Simulation summary

When one Ti atom adsorbed on the Au(111) slab with an applied equibiaxial tensile strain of 3% is calculated with r2SCAN+rVV10 (remark: functionals disagree on its spin), the distance to the nearest Au atom (at the easiest hop's saddle) is 2.52 Å, the height above the clean surface's outermost atom (at the easiest hop's saddle) is 1.70 Å, the Bader charge (at the easiest hop's saddle) is 1.27 e and the magnitude of its Hirshfeld spin moment (at the easiest hop's saddle) is 1.71 μB.